Calculated properties

With PBEsol (partly with r2SCAN force constants) + T-matrix and Boltzmann transport, we obtain for Co on Al's site in AlSb [F-43m] (charge -1, 3 unpaired electrons, no free-carrier scattering, 1e20 defects/cm³) (remark: the same calculation in r2SCAN missed its lab check on dopants that give free carriers; the defect's scattering is probably a little low; leaves out scattering by the defect's spin or reorientation) a ⟨τph-def⁻¹⟩ at 0.5 THz of 0.032 ns⁻¹, a ⟨τph-def⁻¹⟩ at 1 THz of 0.73 ns⁻¹, a ⟨τph-def⁻¹⟩ at 1.5 THz of 6.8 ns⁻¹, a ⟨τph-def⁻¹⟩ at 2 THz of 16 ns⁻¹ and a ⟨τph-def⁻¹⟩ at 3 THz of 7.4 ns⁻¹. Calculations on the reaction TaCl5* → TaCl4* + Cl* on Al-terminated Al3Ta(110) precovered with 4.3 I per nm² (1.4 nm² cell) with RPBE//rev-vdW-DF2 (remark: this method puts whole depositions too far uphill; the layer rearranges into a higher form than its reference, and a lower one may exist; an adsorbed state may be short-lived) yield a reaction energy for separately adsorbed reactants and products of 1.19 eV. With DFT-r2SCAN, we obtain for the (Ti_Hf + N_i) complex in monoclinic hafnium oxide [P2_1/c, #14] (total magnetization (μB): 0 for q = -1, 1 for q = -2, metastable minimum for q = -1) (remark: one charge is never the lowest (negative U); from an extrapolated curve; such barriers missed their lab check, and real ones can be far lower) a classical electron trapping barrier from configuration-coordinate potential energy curves, defect charge -1 before capture of 0.01 eV. With RPBE, we obtain for a Si•(Si₂Ge) dangling bond near the SiO2/Si0.75Ge0.25(110) interface with the Si0.75Ge0.25 held to the Si in-plane lattice (0.8 Å into the Si0.75Ge0.25 from interface 2, total charge 0, reaction: Si• + HF → Si-F + H) (remark: one path at one site in one model; the released atom ends up bonded, not free; not checked against measurements) a forward reaction barrier of 1.27 eV, a reverse activation energy of 1.12 eV and an EFS − EIS of 0.15 eV. With DFT-HSE06, we obtain for Zn_Hf defect in a free-standing 1T-HfS2 monolayer (remark: a lower bound, as the guest's own compounds aren't counted; not checked against measurements) a formation energy of the neutral defect (Hf-rich, Zn from hcp Zn) of 5.60 eV and a formation energy of the neutral defect (S-rich, Zn from hcp Zn) of 0.28 eV. Calculations on the reaction N-H* + N-Ta(NH2)4* → (N)2Ta(NH2)3* + NH3 (condensation; following N-H* + TaCl5 → N-TaCl4* + HCl and then N-TaCl4* + NH3 → N-TaCl3(NH2)* + HCl and then N-TaCl3(NH2)* + NH3 → N-TaCl2(NH2)2* + HCl and then N-TaCl2(NH2)2* + NH3 → N-TaCl(NH2)3* + HCl and then N-TaCl(NH2)3* + NH3 → N-Ta(NH2)4* + HCl; the grafted Ta is bonded to one N of the surface) on AlN(10-10), outermost Al atoms each bonded to one NH2, outermost N atoms each bonded to one H (cell cross-section 0.93 nm² parallel to the surface) with HSE06-D3(BJ)//r2SCAN+rVV10 (remark: not checked against measurements; a surface group had already gained or lost an atom, unlike in the equation; the initial surface has a lower form; the starting fragment isn't quite the equation's) yield an energy of reaction to the separated products of 0.99 eV, an E_rxn to the isolated products, best site sampled of 0.09 eV and an E_rxn, adsorbed final state, no desorption of 0.01 eV. With DFT-PBEsol, we obtain for Sr-deficient perovskite SrZrO3 with 1 Sr-site vacancy and 2 Sr-site La per 8 f.u. (stress-free Pm cell, most stable ordering found, pseudocubic frame with a ≤ b ≤ c, single-domain state at 0 K, strain held fixed) (remark: the same calculation in r2SCAN+rVV10 missed its lab check; the cell is polar, so this may be a frozen ferroelectric's response) an orientationally averaged static dielectric constant of 35.2, a static dielectric constant along a of 36.7, a static permittivity in the b direction of 38.6 and a static εr along c of 30.2. With DFT-r2SCAN, we obtain for atomic Ag incorporated interstitially in a-C:H ([H] = 36 at.%) (net charge +1, mean of the cells) (remark: not checked against measurements; the glass is a bond-switching model) a ΔE‡ for 10 Å migration from the lowest-energy site of 1.37 eV. With r2SCAN on HSE06 geometries, we obtain for C on B's site next to C on N's site in BN [F-43m] (charge +1, spin 1/2, about Cs symmetry, nucleus: N with 4 B at 1.55 to 1.59 Å, 2.52 Å from the atom with the most spin, mean of 2 alike) (remark: in a test radical the isotropic part was over 25% off the all-electron value) an isotropic hyperfine parameter A_iso of ¹⁴N of 5.83 MHz and a dipolar hyperfine coupling T of ¹⁴N (A∥ = A_iso + 2T) of 3.29 MHz. With HSE06-D3(BJ)//r2SCAN+rVV10 with a ωB97M-V cluster correction, we obtain for the reaction O-GeI3* + H → O-GeI2* + HI (ligand's removal by a hydrogen atom; following O-H* + GeI4 → O-GeI3* + HI; the grafted Ge is bonded to one O of the surface) on SiO2(101) (α-cristobalite, 4.9 single silanols/nm²) (calculated in a cell of 1.63 square nanometers) (remark: not checked against measurements; no saddle was found) an overall activation energy (maximum energy increase from any state to any later state, including desorption) of 0.41 eV. Calculations on a C atom (bonded to 3 H and N; one of 6 alike) of intact adsorbed HfCp(NMe2)3 on uncovered (100) face of copper (θ = 0.99 nm⁻²) with PBEsol ΔSCF on r2SCAN+rVV10 geometries (remark: its lab check passed, but had no case like this) yield a C 1s core-level binding energy relative to EF (calibrated against one experimental peak) of 285.65 eV. Calculations on As on B's site next to Be on B's site in cubic BAs [F-43m] (charge +1) with DFT-r2SCAN (remark: such values missed their lab check, which had only other elements; one k-point can split like atoms by about 0.3 eV) yield an initial-state B 1s core-level shift (CLS) in binding energy vs. pristine bulk, mean over 2 atoms 3.8 Å from the defect centre of 0.17 eV, an initial-state B 1s core-level shift (CLS) in binding energy vs. pristine bulk, mean over 4 atoms 4.5 Å from the defect centre of 0.12 eV, an initial-state B 1s core-level shift (CLS) in binding energy vs. pristine bulk, mean over 4 atoms 4.6 Å from the defect centre of 0.59 eV and a defect-induced change in the 1s binding energy of one boron atom 5.1 Å from the center of the defect (initial-state model, relative to the perfect crystal) of 0.07 eV.